First-principles data

Task: estimate the scalar-relativistic MP2 result for a free pair of neutral technetium and ruthenium atoms (b = 0 trajectory on the lowest electronic state found, as a function of relative translational energy) (remark: not checked against measurements).
Answer: minimum interatomic separation R_min in a collision at 100 eV 1.110 Å, minimum interatomic separation R_min in a collision at 300 eV 0.905 Å, minimum interatomic separation R_min in a collision at 1000 eV 0.683 Å and minimum interatomic separation R_min in a collision at 3000 eV 0.4845 Å

Task: estimate the scalar-relativistic ωB97M-V result for an isolated pair of neutral Ti and Os atoms (lowest electronic state found, head-on collision, by centre-of-mass energy) (remark: not checked against measurements).
Answer: minimum interatomic separation R_min in a collision at 300 eV 0.841 Å, minimum interatomic separation R_min in a collision at 1000 eV 0.628 Å and minimum interatomic separation R_min in a collision at 3000 eV 0.4497 Å

Task: estimate the scalar-relativistic r²SCAN result for a free pair of neutral krypton and cesium atoms (b = 0 trajectory on the lowest electronic state found, as a function of relative translational energy) (remark: not checked against measurements).
Answer: minimum interatomic separation R_min in a collision at 1 eV 2.773 Å, minimum interatomic separation R_min in a collision at 3 eV 2.432 Å, minimum interatomic separation R_min in a collision at 10 eV 2.040 Å, minimum interatomic separation R_min in a collision at 30 eV 1.671 Å, minimum interatomic separation R_min in a collision at 100 eV 1.279 Å and minimum interatomic separation R_min in a collision at 300 eV 0.965 Å

Q: What does scalar-relativistic MP2 give for an isolated pair of neutral Si and Re atoms (lowest electronic state found, head-on collision, by centre-of-mass energy) (remark: not checked against measurements)?
A: The minimum interatomic separation R_min in a collision at 300 eV is 0.799 Å.

Task: estimate the scalar-relativistic r²SCAN result for a free pair of neutral nitrogen and bismuth atoms (b = 0 trajectory on the lowest electronic state found, as a function of relative translational energy) (remark: not checked against measurements; lacks spin-orbit coupling, which matters here).
Answer: minimum interatomic separation R_min in a collision at 1 eV 1.560 Å, minimum interatomic separation R_min in a collision at 3 eV 1.501 Å, minimum interatomic separation R_min in a collision at 10 eV 1.372 Å, minimum interatomic separation R_min in a collision at 30 eV 1.194 Å, minimum interatomic separation R_min in a collision at 100 eV 0.944 Å and minimum interatomic separation R_min in a collision at 300 eV 0.711 Å

Q: What does scalar-relativistic Hartree-Fock give for an isolated pair of neutral Mo atoms (lowest electronic state found, head-on collision, by centre-of-mass energy) (remark: not checked against measurements)?
A: The minimum interatomic separation R_min in a collision at 3000 eV is 0.4761 Å.

Q: What does scalar-relativistic r²SCAN give for a free pair of neutral hydrogen and osmium atoms (b = 0 trajectory on the lowest electronic state found, as a function of relative translational energy) (remark: not checked against measurements; lacks spin-orbit coupling, which matters here)?
A: The minimum interatomic separation R_min in a collision at 1 eV is 1.139 Å, the minimum interatomic separation R_min in a collision at 3 eV is 1.072 Å, the minimum interatomic separation R_min in a collision at 10 eV is 0.933 Å, the minimum interatomic separation R_min in a collision at 30 eV is 0.755 Å and the minimum interatomic separation R_min in a collision at 100 eV is 0.545 Å.

Task: estimate the scalar-relativistic LDA result for a free pair of neutral krypton and zirconium atoms (b = 0 trajectory on the lowest electronic state found, as a function of relative translational energy) (remark: not checked against measurements).
Answer: minimum interatomic separation R_min in a collision at 1000 eV 0.632 Å and minimum interatomic separation R_min in a collision at 3000 eV 0.4536 Å

Q: What does scalar-relativistic Hartree-Fock give for a free pair of neutral aluminum and phosphorus atoms (b = 0 trajectory on the lowest electronic state found, as a function of relative translational energy) (remark: not checked against measurements)?
A: The minimum interatomic separation R_min in a collision at 1000 eV is 0.392 Å and the minimum interatomic separation R_min in a collision at 3000 eV is 0.2384 Å.

Task: estimate the scalar-relativistic CCSD(T) result for a free pair of neutral bromine and gold atoms (b = 0 trajectory on the lowest electronic state found, as a function of relative translational energy) (remark: not checked against measurements; less sure, as one determinant describes the pair poorly).
Answer: minimum interatomic separation R_min in a collision at 1000 eV 0.699 Å and minimum interatomic separation R_min in a collision at 3000 eV 0.513 Å

Task: estimate the scalar-relativistic MP2 result for an isolated pair of neutral O and Re atoms (lowest electronic state found, head-on collision, by centre-of-mass energy) (remark: not checked against measurements).
Answer: minimum interatomic separation R_min in a collision at 300 eV 0.676 Å, minimum interatomic separation R_min in a collision at 1000 eV 0.4795 Å and minimum interatomic separation R_min in a collision at 3000 eV 0.3263 Å

Task: estimate the scalar-relativistic r²SCAN result for a free pair of neutral sodium and tin atoms (b = 0 trajectory on the lowest electronic state found, as a function of relative translational energy) (remark: not checked against measurements).
Answer: minimum interatomic separation R_min in a collision at 1000 eV 0.511 Å and minimum interatomic separation R_min in a collision at 3000 eV 0.3408 Å